Calculated properties

triclinic Th₄Sm₂LaN₇ in P1 / r²SCAN / density: 10.15 g/cm³ / E_hull (compound itself excluded from the hull): 8 meV atom⁻¹ / density of states at the Fermi energy: 0.33 per eV per atom
cubic Li₂O in Pn3̄m / r²SCAN / density: 1.40 g/cm³ / E_hull (compound itself excluded from the hull): 326 meV atom⁻¹ / E_coh: 3.65 eV atom⁻¹ [observed: Li2O (Fm-3m): density 2.023 g/cm³; Li2O (cubic, Fm-3m): cohesive energy 4.0355 eV per atom (0 K)]
orthorhombic CuPt₂Ra₂ in Immm / GGA-PBEsol / density: 11.84 g/cm³ / density of states at the Fermi energy: 0.35 per eV per atom
orthorhombic Be₁₂Cu₂Pt₃Hf in Imm2 / GGA-PBEsol / density: 9.34 g/cm³ / E_hull (compound itself excluded from the hull): 26 meV atom⁻¹ / density of states at the Fermi energy: 0.05 per eV per atom
HfZrAsTe in R3m / r2SCAN+rVV10 / density: 8.92 g/cm³ / E_hull (compound itself excluded from the hull): 105 meV atom⁻¹ / E_coh: 5.58 eV atom⁻¹ / density of states at the Fermi energy: 0.60 per eV per atom
CdPb in I41md / r²SCAN / density: 9.38 g/cm³ / E_hull (compound itself excluded from the hull): 91 meV atom⁻¹ / E_coh: 1.85 eV atom⁻¹ / density of states at the Fermi energy: 0.38 per eV per atom
antifluorite Ir₂P / r²SCAN / density: 16.16 g/cm³ / E_hull (compound itself excluded from the hull): -61 meV atom⁻¹ / E_coh: 6.35 eV atom⁻¹ / density of states at the Fermi energy: 0.25 per eV per atom [observed: density 16.163 g/cm³ (x-ray)]
orthorhombic Sn₂Na₂CsCl₇ in Fmm2 / r²SCAN / density: 3.02 g/cm³ / E_hull (compound itself excluded from the hull): 29 meV atom⁻¹ / E_coh: 3.19 eV atom⁻¹
monoclinic Mo₂V₂C₃ in C2/m / r²SCAN / density: 7.22 g/cm³ / E_coh: 6.52 eV atom⁻¹ / density of states at the Fermi energy: 0.517 per eV per atom
MoO3 in R3c / r²SCAN / density: 4.44 g/cm³ / E_coh: 5.59 eV atom⁻¹ [observed: MoO3 (molybdite, orthorhombic, Pnma): density 4.692 g/cm³ (294 K); MoO3 (rhombic, Pnma): cohesive energy 5.5367 eV per atom (0 K)]
monoclinic Ba₃As in C2/m / r2SCAN+rVV10 / density: 3.68 g/cm³ / E_hull (compound itself excluded from the hull): 57 meV atom⁻¹ / E_coh: 3.24 eV atom⁻¹ / density of states at the Fermi energy: 0.28 per eV per atom
K3Sr2P in P-3m1 / r²SCAN / density: 1.58 g/cm³ / E_hull (compound itself excluded from the hull): 29 meV atom⁻¹ / E_coh: 2.09 eV atom⁻¹ / density of states at the Fermi energy: 0.51 per eV per atom
MoZnGa2Ge in C2/m / r²SCAN / density: 6.26 g/cm³ / E_coh: 3.38 eV atom⁻¹ / density of states at the Fermi energy: 0.038 per eV per atom
tetragonal ordered Mg₀.₅Hg₀.₁₂₅Cd₀.₃₇₅ in I4/mmm / r²SCAN / density: 6.36 g/cm³ / E_hull (compound itself excluded from the hull): 16 meV atom⁻¹ / E_coh: 1.44 eV atom⁻¹ / density of states at the Fermi energy: 0.31 per eV per atom
tetragonal Al₅As₂ in P4̄m2 / r²SCAN / density: 3.40 g/cm³ / E_hull (compound itself excluded from the hull): 130 meV atom⁻¹ / E_coh: 3.61 eV atom⁻¹ / density of states at the Fermi energy: 0.28 per eV per atom
TiSn3O5 in R3 / r2SCAN+rVV10 / density: 5.50 g/cm³ / E_hull (compound itself excluded from the hull): 166 meV atom⁻¹ / E_coh: 5.22 eV atom⁻¹
monoclinic LiI₂ in Cm / r2SCAN+D4 / density: 4.37 g/cm³
BePO2N in Cc / r²SCAN / density: 2.81 g/cm³ / E_hull (compound itself excluded from the hull): -25 meV atom⁻¹ / E_coh: 5.61 eV atom⁻¹
tetragonal AlRu₄Si₃ in P4/mmm / r²SCAN / density: 8.54 g/cm³ / E_hull (compound itself excluded from the hull): 6 meV atom⁻¹ / E_coh: 6.08 eV atom⁻¹ / density of states at the Fermi energy: 0.18 per eV per atom
cubic GaPtPa in F4̄3m / r²SCAN / density: 12.14 g/cm³ / E_hull (compound itself excluded from the hull): 107 meV atom⁻¹ / E_coh: 5.78 eV atom⁻¹ / density of states at the Fermi energy: 0.27 per eV per atom
cubic ordered Mg₀.₇₅Cd₀.₂₅Se in P4̄3m / r2SCAN+rVV10 / density: 3.91 g/cm³ / E_hull (compound itself excluded from the hull): 19 meV atom⁻¹ / E_coh: 3.47 eV atom⁻¹
trigonal Sn₁₈Al₁₄La₆Ge₂Sb₁₉ in P3̄m1 / r²SCAN / density: 5.12 g/cm³ / E_hull (compound itself excluded from the hull): 38 meV atom⁻¹ / E_coh: 3.59 eV atom⁻¹ / density of states at the Fermi energy: 0.10 per eV per atom
tetragonal Li₄TeO₅ in I4/m / r²SCAN / density: 4.27 g/cm³ / E_hull (compound itself excluded from the hull): 21 meV atom⁻¹ / E_coh: 4.16 eV atom⁻¹
rhombohedral IrTa₂C in R3̄m / r²SCAN / density: 16.95 g/cm³ / E_hull (compound itself excluded from the hull): 132 meV atom⁻¹ / E_coh: 8.25 eV atom⁻¹ / density of states at the Fermi energy: 0.49 per eV per atom
Zr7TiNi4 in Imma / GGA-PBEsol / density: 7.30 g/cm³ / E_hull (compound itself excluded from the hull): 81 meV atom⁻¹ / density of states at the Fermi energy: 1.36 per eV per atom
tetragonal Co₅MnGe₂ in P4/mmm / r²SCAN / density: 8.95 g/cm³ / E_hull (compound itself excluded from the hull): 7 meV atom⁻¹ / E_coh: 4.48 eV atom⁻¹ / density of states at the Fermi energy: 0.34 per eV per atom
triclinic CrNiO₃ in P1̄ / r2SCAN+U / density: 5.50 g/cm³ / E_hull (compound itself excluded from the hull): 41 meV atom⁻¹
rhombohedral ordered Ga₀.₂₅Al₀.₇₅ in R3̄m / r²SCAN / density: 3.87 g/cm³ / E_hull (compound itself excluded from the hull): 49 meV atom⁻¹ / E_coh: 3.36 eV atom⁻¹ / density of states at the Fermi energy: 0.39 per eV per atom
orthorhombic PbKSb in Pnma / r²SCAN / density: 5.20 g/cm³ / E_hull (compound itself excluded from the hull): 37 meV atom⁻¹ / E_coh: 2.47 eV atom⁻¹
rhombohedral Be₃Co₅GeSi in R3m / r²SCAN / density: 7.40 g/cm³ / E_hull (compound itself excluded from the hull): 4 meV atom⁻¹ / E_coh: 4.69 eV atom⁻¹ / density of states at the Fermi energy: 0.19 per eV per atom
trigonal TaHf₂ in P3̄m1 / r²SCAN / density: 14.47 g/cm³ / E_hull (compound itself excluded from the hull): 182 meV atom⁻¹ / E_coh: 6.72 eV atom⁻¹ / density of states at the Fermi energy: 1.55 per eV per atom
monoclinic Hg₂TeF₅ in Cm / LDA / density: 7.44 g/cm³ / density of states at the Fermi energy: 0.05 per eV per atom